[DFT (r2SCAN)] trigonal SrYPt₂P₂ (P3̄m1), Se incorporated on the P sublattice (SeP), 1 in 8: cell parameter a = 4.152 Å, cell length c = 8.306 Å, mean distance between the dopant and its 3 nearest neighbours = 2.544 Å, relative variation of the volume per atom = 0.857 %
[DFT-PBEsol] tetragonal Ce₂CoNiN (P4/mmm): mean atomic volume = 16.7 A^3/atom
[PET-OMat-S (machine-learned potential)] (101̄0)-oriented rhombohedral TiMoC₂ surface (R3̄m), 4.4 Å film: surface energy per unit area = 3.19 J m-2
[DFT-PBEsol] orthorhombic Ag₂ClBr (Fmm2): enthalpy of formation = -0.38 eV/atom